Relaxed structures from a DFT study of CH3CCH2 adsorbed on Ni/Si-terminated NiSi(010) (axes b < a < c)

They can include metastable forms and reference structures, such as a clean host or a free molecule. Learned potentials proposed many of the starting structures, and made any amorphous part.

A slab (C3H5Ni40Si40), relaxed in rev-vdW-DF2 with the first 32 atoms held:
88
Lattice="11.2008 0 0 -5.6004 10.3126 0 0 0 22.5" pbc="T T F"
Ni 1.742 0.04 6
Ni 7.342 0.04 6
Si -0.473 0.931 6
Si 5.128 0.931 6
Ni 1.058 2.618 6
Ni 6.659 2.618 6
Si 3.273 3.509 6
Si 8.873 3.509 6
Ni 1.742 5.196 6
Ni 7.343 5.196 6
Si -0.473 6.087 6
Si 5.128 6.087 6
Ni 1.058 7.774 6
Ni 6.659 7.774 6
Si -2.328 8.666 6
Si 3.273 8.666 6
Si 2.328 1.647 7.682
Si 7.928 1.647 7.682
Ni -1.058 2.538 7.682
Ni 4.542 2.538 7.682
Si 0.473 4.225 7.682
Si 6.073 4.225 7.682
Ni -1.742 5.117 7.682
Ni 3.858 5.117 7.682
Si -3.273 6.803 7.682
Si 2.328 6.803 7.682
Ni -1.058 7.695 7.682
Ni 4.542 7.695 7.682
Si 0.473 9.382 7.682
Si 6.073 9.382 7.682
Ni -1.742 10.273 7.682
Ni 3.858 10.273 7.682
Si -0.449 0.946 9.344
Ni 6.647 2.63 9.347
Si 3.277 3.527 9.349
Si 8.848 3.526 9.327
Si -0.48 6.101 9.346
Ni 1.054 7.778 9.341
Ni 6.645 7.779 9.341
Si -2.346 8.681 9.348
Si 3.257 8.673 9.34
Ni 1.755 0.06 9.37
Ni 7.335 0.051 9.385
Si 5.132 0.921 9.352
Ni 1.08 2.638 9.395
Ni 1.748 5.202 9.362
Ni 7.33 5.207 9.359
Si 5.126 6.06 9.372
Si 7.943 1.686 11.033
Ni 4.542 2.522 10.985
Ni -1.087 2.561 10.979
Si 0.412 4.27 11.009
Ni -1.76 5.137 11.02
Si -3.302 6.802 11.04
Si 2.357 6.778 11.021
Ni -1.103 7.697 11.014
Ni 4.535 7.682 10.986
Si 0.437 9.348 11.023
Si 6.05 9.37 11.015
Ni 3.878 10.285 10.994
Si 2.384 1.663 11.079
Si 6.089 4.187 11.079
Ni 3.892 5.081 11.111
Ni -1.719 10.282 11.078
Ni 7.38 0.032 12.454
Ni 1.013 2.692 12.481
Ni 1.072 7.785 12.545
Ni 1.712 0.069 12.552
Si -0.396 0.941 12.604
Ni 1.697 5.238 12.551
Ni 7.338 5.251 12.612
Ni 6.63 7.822 12.586
Si 3.218 8.618 12.636
Si 5.249 0.872 12.717
Ni 6.679 2.638 12.66
Si 3.173 3.486 12.731
Si 8.788 3.497 12.655
Si -0.433 6.084 12.68
Si 5.202 6.092 12.68
Si -2.444 8.633 12.661
C 5.251 2.042 14.135
C 4.093 2.989 14.331
H 4.447 3.931 14.799
H 3.352 2.564 15.037
H 6.826 1.001 15.241
C 6.014 1.726 15.403
H 6.452 2.641 15.838
H 5.327 1.305 16.162

A slab (C3H5Ni40Si40), relaxed in rev-vdW-DF2 with the first 32 atoms held:
88
Lattice="11.2008 0 0 -5.6004 10.3126 0 0 0 22.5" pbc="T T F"
Ni 1.742 0.04 6
Ni 7.342 0.04 6
Si -0.473 0.931 6
Si 5.128 0.931 6
Ni 1.058 2.618 6
Ni 6.659 2.618 6
Si 3.273 3.509 6
Si 8.873 3.509 6
Ni 1.742 5.196 6
Ni 7.343 5.196 6
Si -0.473 6.087 6
Si 5.128 6.087 6
Ni 1.058 7.774 6
Ni 6.659 7.774 6
Si -2.328 8.666 6
Si 3.273 8.666 6
Si 2.328 1.647 7.682
Si 7.928 1.647 7.682
Ni -1.058 2.538 7.682
Ni 4.542 2.538 7.682
Si 0.473 4.225 7.682
Si 6.073 4.225 7.682
Ni -1.742 5.117 7.682
Ni 3.858 5.117 7.682
Si -3.273 6.803 7.682
Si 2.328 6.803 7.682
Ni -1.058 7.695 7.682
Ni 4.542 7.695 7.682
Si 0.473 9.382 7.682
Si 6.073 9.382 7.682
Ni -1.742 10.273 7.682
Ni 3.858 10.273 7.682
Si 5.15 0.915 9.331
Ni 6.658 2.632 9.348
Si 3.265 3.516 9.339
Si 8.87 3.523 9.349
Ni 7.347 5.208 9.346
Ni 1.049 7.775 9.336
Ni 6.65 7.786 9.347
Si -2.344 8.672 9.344
Si 3.248 8.688 9.337
Ni 1.748 0.059 9.366
Ni 7.339 0.062 9.395
Si -0.472 0.96 9.363
Ni 1.071 2.635 9.406
Ni 1.744 5.198 9.369
Si -0.474 6.082 9.35
Si 5.132 6.079 9.354
Ni 4.549 2.511 10.943
Ni 9.461 -0.001 11.032
Si 6.063 4.221 11.016
Si -3.274 6.792 11.03
Si 2.339 6.793 11.025
Ni -1.078 7.674 11.003
Ni 4.514 7.708 10.974
Si 0.45 9.335 11.026
Si 6.03 9.388 11.007
Ni -1.707 10.262 11.03
Si 2.412 1.656 11.066
Si 7.895 1.7 11.079
Ni -1.101 2.572 11.059
Si 0.443 4.249 11.05
Ni -1.739 5.119 11.05
Ni 3.881 5.096 11.054
Ni 1.723 0.056 12.526
Ni 7.343 0.056 12.502
Ni 1.123 2.689 12.527
Ni 6.627 7.819 12.547
Si -0.351 0.966 12.616
Ni 1.771 5.221 12.573
Ni 7.287 5.263 12.574
Si 5.155 6.124 12.632
Ni 1.078 7.794 12.578
Si -2.443 8.619 12.618
Si 3.207 8.646 12.646
Si 5.214 0.802 12.742
Ni 6.486 2.69 12.656
Si 8.683 3.501 12.68
Si -0.376 6.067 12.684
Si 3.325 3.504 12.753
C 4.648 2.797 13.941
C 4.363 1.342 14.336
H 3.303 1.071 14.472
H 5.37 4.668 14.862
C 5.162 3.62 15.118
H 4.941 1.045 15.225
H 6.086 3.186 15.537
H 4.397 3.605 15.919

A slab (C3H5Ni40Si40), relaxed in rev-vdW-DF2 with the first 32 atoms held:
88
Lattice="11.2008 0 0 -5.6004 10.3126 0 0 0 22.5" pbc="T T F"
Ni 1.742 0.04 6
Ni 7.342 0.04 6
Si -0.473 0.931 6
Si 5.128 0.931 6
Ni 1.058 2.618 6
Ni 6.659 2.618 6
Si 3.273 3.509 6
Si 8.873 3.509 6
Ni 1.742 5.196 6
Ni 7.343 5.196 6
Si -0.473 6.087 6
Si 5.128 6.087 6
Ni 1.058 7.774 6
Ni 6.659 7.774 6
Si -2.328 8.666 6
Si 3.273 8.666 6
Si 2.328 1.647 7.682
Si 7.928 1.647 7.682
Ni -1.058 2.538 7.682
Ni 4.542 2.538 7.682
Si 0.473 4.225 7.682
Si 6.073 4.225 7.682
Ni -1.742 5.117 7.682
Ni 3.858 5.117 7.682
Si -3.273 6.803 7.682
Si 2.328 6.803 7.682
Ni -1.058 7.695 7.682
Ni 4.542 7.695 7.682
Si 0.473 9.382 7.682
Si 6.073 9.382 7.682
Ni -1.742 10.273 7.682
Ni 3.858 10.273 7.682
Si -0.448 0.911 9.338
Si 5.138 0.929 9.342
Ni 1.054 2.633 9.329
Si 3.24 3.521 9.317
Si 8.858 3.543 9.325
Si 5.147 6.11 9.329
Ni 7.338 0.046 9.366
Ni 1.738 0.055 9.392
Ni 6.669 2.632 9.367
Ni 1.727 5.212 9.361
Ni 7.357 5.215 9.361
Si -0.495 6.066 9.399
Ni 1.036 7.776 9.354
Ni 6.668 7.787 9.366
Si -2.34 8.669 9.354
Si 3.262 8.685 9.352
Ni -1.057 2.534 10.901
Ni 4.535 2.548 10.938
Si 7.973 1.654 11.027
Si 6.04 4.254 11
Ni 3.872 5.136 10.971
Si 2.347 6.815 11.013
Ni 4.525 7.699 11.008
Si 0.422 9.37 11.022
Ni -1.768 10.299 11.023
Si 2.334 1.712 11.053
Si 0.503 4.164 11.078
Si -3.267 6.748 11.082
Ni -1.102 7.693 11.051
Si 6.041 9.379 11.052
Ni 3.898 10.299 11.056
Ni -1.701 5.057 11.156
Ni 7.314 0.07 12.52
Ni 6.611 2.657 12.478
Ni 1.642 0.138 12.56
Si 5.191 0.927 12.615
Si 3.307 3.522 12.641
Ni 7.322 5.152 12.592
Ni 1.807 5.252 12.558
Si -0.334 6.098 12.64
Ni 1.08 7.823 12.558
Ni 6.616 7.783 12.567
Si -2.502 8.707 12.622
Si 3.193 8.667 12.634
Ni 1.179 2.727 12.737
Si 5.185 6.019 12.676
Si -0.502 1.158 12.774
Si 8.799 3.332 12.754
C 9.819 2.302 14.061
C -0.037 2.979 14.33
H -0.107 4.066 14.515
H 8.132 1.255 14.966
H 0.491 2.507 15.176
C 9.032 1.819 15.266
H 9.655 1.155 15.89
H 8.705 2.666 15.894
